Simulation summary

harmonic transition-state theory on r2SCAN+rVV10//rev-vdW-DF2 predicts that the reaction Ru(acac)3* → Ru(CH3C(O)CHC(CH2)O)(acac)2* + H* on Ru(10-11) (acac: acetylacetonate) (remark: the same calculation in rev-vdW-DF2 missed its lab check on barriers; close to its periodic image, so may depend on the cell's size) has a log10 of the forward rate constant in s⁻¹ (200 °C) of 12.4, a log10 of the forward rate constant in s⁻¹ (300 °C) of 12.5, a log10 of the forward rate constant in s⁻¹ (400 °C) of 12.5 and a log10 of the backward rate constant in s⁻¹ (300 °C, per site at unit coverages) of 5.6. RPBE gives AlP (F-43m) (stretched along [100], otherwise unconstrained) (remark: the same calculation in r2SCAN missed its lab check; in r2SCAN an instability sets in before the peak) an ideal tensile strength (first peak of the true stress) of 29.1 GPa. r2SCAN predicts that interstitial N next to a vacancy of Al in Al2Sc (Fd-3m) (remark: not checked against measurements) has a formation energy relative to that of N's most stable site (extreme Al-rich limit, where a native defect costs no energy) of 1.72 eV, a formation energy relative to that of N's most stable site (extreme Sc-rich limit, where a native defect costs no energy) of 0.66 eV and a formation energy relative to that of N's most stable site (chemical potentials midway between their two extremes) of 1.19 eV. r2SCAN-D4//ωB97X-D3(BJ) predicts that an intermediate of the gas-phase ligand exchange WO2Cl2 + Al(N(CH3)2)3 → WO2(N(CH3)2)Cl + Al(N(CH3)2)2Cl (singlet, with both the old and the new bonds) (remark: not checked against measurements) has an enthalpy at 298 K relative to the separated reactants of -137.6 kJ/mol. r2SCAN gives a Ga atom (bonded to 4 O; 3.59 Å from the defect) at an O vacancy (charge +2; the missing O was bonded to 1 In and 2 Ga; nearest metals In at 2.4 Å, Ga at 2.5 Å, Ga at 2.6 Å, Ga at 2.8 Å and Ga at 3.2 Å) in amorphous In-Ga-O with In:Ga = 1:2 (remark: such values missed their lab check; a learned potential made the glass; includes a lasting rearrangement of the glass) a quadrupole coupling C_Q of ⁷¹Ga of 18.8 MHz and a field-gradient asymmetry η of 0.88. RPBE + harmonic transition-state theory on rescaled rev-vdW-DF2 geometries and vibrations gives O in-diffusion at the Mo/Si-terminated tetragonal MoSi2(110) surface (θ_O = 5.6 nm⁻² (3 atoms/cell), least-bound adatom, IS: lowest on-surface minimum, FS: lowest subsurface minimum at depth ≤ 2.15 Å, rest of the adlayer still adsorbed) (remark: not checked against measurements; the saddle leads to a state with another adatom moved) a log10 of the rate constant in s⁻¹ (200 °C) of -9.0, a log10 of the rate constant in s⁻¹ (300 °C) of -5.2 and a log10 of the rate constant in s⁻¹ (400 °C) of -2.4. LAK ΔSCF on r2SCAN geometries predicts that a Ga atom (neighbours O at 1.82, 1.85, 1.90 and 1.90 Å; nearest metal Ga at 3.11 Å; 2.47 Å from the defect) at interstitial H (charge +1; as a hydroxyl; nearest metals Ga at 2.3 Å, Ga at 2.5 Å, Ga at 2.6 Å, Ga at 3.0 Å and Ga at 3.2 Å) in amorphous In-Ga-O with In:Ga = 1:5 (remark: not checked against measurements; a learned potential made the glass; without the cell's charged background, about 0.2 eV higher per unit of positive charge) has a core-level Ga 2p binding-energy shift (relative to its element's mean in the defect-free film) of 0.32 eV. binary-encounter-Bethe (BEB) theory on G0W0 levels//ωB97X-D3(BJ) predicts that gaseous Al(allyl) (name: (allyl)aluminium) (remark: not checked against measurements) has a total electron-impact ionization cross section at 70 eV of 12.1 Å², a total electron-impact ionization cross section at 100 eV of 11.3 Å², a total electron-impact ionization cross section at 200 eV of 8.49 Å², a total electron-impact ionization cross section at 500 eV of 4.78 Å² and a total electron-impact ionization cross section at 1000 eV of 2.85 Å². HSE06 gives a Si-on-N antisite next to a Si-on-N antisite in beta-Si3N4 (charge +1, spin 1/2, on the N site with 3 Si at a mean 1.73 Å and the N site with 3 Si at a mean 1.73 Å, about C3 symmetry, nucleus: Si with 4 Si at 2.20 to 2.43 Å, part of the defect and with the most spin) (remark: this charge is never the stable one; the isotropic part lacks core polarization) an isotropic ²⁹Si hyperfine coupling a of -36.5 MHz and an axial ²⁹Si hyperfine coupling b (A∥ = a + 2b) of -44.6 MHz. r2SCAN+rVV10 predicts that the reaction YH* + F* + H2(g) → YH2* + HF(g) at a top Y atom (originally bonded to 3 O and 3 F) on fluorinated bixbyite Y2O3(111), with 3.1 F per nm² (1.94 nm² cell) (remark: not checked against measurements) has a reaction energy of the ligand's uptake of 2.48 eV. PW6B95-D3(BJ)//ωB97X-D3(BJ) gives the initial complex of ScBr3 with SiH(CH3)3 on the gas-phase ligand-exchange pathway to ScHBr2 + SiBr(CH3)3 (S = 0) (remark: not checked against measurements) an enthalpy at 298 K relative to the separated reactants of -77.8 kJ/mol. harmonic transition-state theory on optB88-vdW//rev-vdW-DF2 predicts that MoF5* → MoF4* + F* on Mo3Si(110), Si-terminated, 3.0 N(CH3)2 nm⁻² precoverage (supercell area of 1.35 nm²) (remark: the same calculation in rev-vdW-DF2 missed its lab check on clean surfaces' barriers; the layer rearranges into a higher form than its reference, and a lower one may exist; may be too fast, as any rise to the separated fragments isn't counted) has a log10 of the forward rate constant in s⁻¹ (200 °C) of 10.6, a log10 of the forward rate constant in s⁻¹ (300 °C) of 11.1, a log10 of the forward rate constant in s⁻¹ (400 °C) of 11.4 and a log10 of the reaction probability per collision from the gas (300 °C, if the layer doesn't block it) of 0.0.